Calculated properties

## ruthenium aluminide (RuAl) [Pm-3m], interstitial N paired with Ti substituting for Al, CsCl structure type, 108-site supercell model, r = 3.41 Å, 2 common host neighbors, N next to 2 Al and 4 Ru
DFT (r2SCAN) results
minimum N-Al distance: 1.82 Å